[transition-state theory on HSE06-D3(BJ)//r²SCAN+rVV10] β-Si3N4(0001) with 6.0 F and 6.0 NH per nm², etch step (*N)SiF3 + CHF3(g) → *N(CHF2) + SiF4(g) (CHF3 breaking the last Si-N back bond; once the site has reacted with 2 HF), 1.50 nm² cell (remark: r2SCAN+rVV10 missed its lab check on barriers; a lower path may exist): log10 of the rate per empty site in s⁻¹ for gas-phase reactant at 1 Torr crossing the barrier at 25 °C = -55.7, log10 of the rate per empty site in s⁻¹ for gas-phase reactant at 1 Torr crossing the barrier at 250 °C = -31.5, log10 of the rate per empty site in s⁻¹ for gas-phase reactant at 1 Torr crossing the barrier at 600 °C = -18.4, log10 of the kinetic constant in s⁻¹ for the adsorbed molecule passing over the barrier at 25 °C = -49.2, log10 of the kinetic constant in s⁻¹ for the adsorbed molecule passing over the barrier at 250 °C = -23.4, log10 of the kinetic constant in s⁻¹ for the adsorbed molecule passing over the barrier at 600 °C = -9.6
[r²SCAN+rVV10 with HSE06 band edges] zinc-blende gallium(III) antimonide, W interstitial defect (W_i), chemical potentials referenced to the elemental phases (remark: an unsure finite-size correction; a lower state may be missing; not checked against measurements): E_form (EF at midgap) = 4.77 eV, most stable charge state with the Fermi level at midgap = 1 e
[PBEsol] diamond cubic Si in Fd-3m, Se on Si's site, charge +2 (remark: from a small supercell, whose images affect the defect strongly): d(Se–Si) for the 4 closest Si atoms = 2.50 Å, spring constant along the Se–Si axis for each of the 4 nearest Si atoms = 2.9 eV/Å²
[CCSD(T)//PBE0-D3(BJ)] gas-phase reaction [SiH2]2 → 2 SiH2 (remark: not checked against measurements): dissociation enthalpy at 298 K = 252.1 kJ mol⁻¹